Y3Ni2AuIn3 (P31m), neutral Ni vacancy, 27-atom cell, from the pure elements / r²SCAN+rVV10 / energy of formation: 1.2 eV
Sr2ZrTiO6 (strontium zirconium titanium oxide) (I4/m), neutral Ti_Sr center, 30-atom supercell, referenced to the pure elements / GGA-PBEsol / energy of formation: 3.1 eV
CaPdGa2Ge (I4mm), neutral B interstitial, 25-atom cell, from the pure elements / r²SCAN+rVV10 / energy of formation: 2.3 eV
Zn4Se3Te (Amm2), neutral Te-on-Se antisite (site 1 of 2), 32-atom cell, from the pure elements / vdW-DF (remark: doubtful: it includes the strain energy of another functional's geometry) / energy of formation: 1.1 eV
Au8CuGe2 (C2/m), neutral Cu interstitial, 33-atom cell, from the pure elements / GGA-PBEsol (remark: doubtful: the cells may differ in a second way, such as a distortion that only some of them made, so their differences needn't come from the stated change) / energy of formation: 0.4 eV
Hf2CN (R3m), neutral V_Hf center (next to 3 C and 1 N), 28-atom supercell, referenced to the pure elements / optB86b-vdW (remark: doubtful: it includes the strain energy of another functional's geometry) / energy of formation: 5.7 eV
Sr3TaTi2O9 (P-3m1), neutral Sr vacancy (site 2 of 2), 30-atom cell, from the pure elements / HSE06 hybrid DFT (remark: doubtful: it includes the strain energy of another functional's geometry) / energy of formation: 2.8 eV
ZrCu7Al5 (Cm), neutral Zr-on-Al antisite (next to 5 Al, 8 Cu and 1 Zr), 26-atom cell, from the pure elements / PET-OMat-S (machine-learned potential) / energy of formation: 0.6 eV
ScGaAlN3 (scandium gallium aluminum nitride) (Cmc21), neutral Sc_Al center, 24-atom supercell, referenced to the pure elements / GGA-PBEsol / energy of formation: -0.2 eV
intermetallic Sc6RuBi2 (P-62m), neutral H_i center, 27-atom supercell, referenced to the pure elements / GGA-PBEsol / energy of formation: -0.8 eV
Ga2S2Se (I41md), neutral V_S center, 40-atom supercell, referenced to the pure elements / GGA-PBEsol / energy of formation: 2.2 eV
β-UCdO4, neutral O_i center, 24-atom supercell, referenced to the pure elements / N12 (remark: doubtful: it includes the strain energy of another functional's geometry) / energy of formation: 1.2 eV
Ga8PAs4Sb3 (Cm), neutral Sb vacancy (site 3 of 3), 32-atom cell, from the pure elements / r²SCAN+D3(BJ)-ATM / energy of formation: 2.9 eV
TaNb3P4 (tantalum niobium phosphide) (Cm), neutral V_Nb center (site 1 of 3), 24-atom supercell, referenced to the pure elements / optB88-vdW (remark: doubtful: it includes the strain energy of another functional's geometry) / energy of formation: 4.2 eV
SnSi9 (tin silicide) (I-4), neutral V_Si center (site 2 of 3), 30-atom supercell, Sn-rich conditions / GGA-PBEsol / energy of formation: 2.8 eV
Zr6PdIn (Pm-3), neutral Pd vacancy, 32-atom cell, from the pure elements / MS-PBEl (remark: doubtful: it includes the strain energy of another functional's geometry) / energy of formation: 4.0 eV
intermetallic SrCa3Zn8 (P3m1), neutral V_Zn center (site 1 of 4), 36-atom supercell, referenced to the pure elements / DFT-LDA (remark: doubtful: it includes the strain energy of another functional's geometry) / energy of formation: 2.1 eV
BaSr2Ti3O9 (P-3m1), neutral O vacancy (site 2 of 2), 30-atom cell, from the pure elements / MACE-MPA-0+D3(BJ) (machine-learned potential) / energy of formation: 5.3 eV
intermetallic Pd2Ag5 (C2/m), neutral V_Pd center, 28-atom supercell, Ag-rich conditions / MS1 (remark: doubtful: it includes the strain energy of another functional's geometry) / energy of formation: 0.8 eV
SrCu3O4 (strontium copper oxide) (Cmmm), neutral Cu_i center, 32-atom supercell, referenced to the pure elements / r2SCAN meta-GGA / energy of formation: 1.5 eV
MoSi5C6 (P3m1), neutral Si vacancy (site 4 of 5), 48-atom cell, from the pure elements / GGA-PBEsol / energy of formation: 6.9 eV
intermetallic ZrTiPd14 (P4/mmm), neutral V_Pd center (site 1 of 5), 32-atom supercell, referenced to the pure elements / GGA-PBEsol / energy of formation: 1.6 eV
AgCu2Al (P4mm), neutral Ag vacancy, 32-atom cell, from the pure elements / MS-PBEl (remark: doubtful: it includes the strain energy of another functional's geometry) / energy of formation: 1.1 eV
intermetallic Y8CoIn3 (P63mc), neutral Y_i center, 24-atom supercell, referenced to the pure elements / r2SCAN meta-GGA / energy of formation: 3.5 eV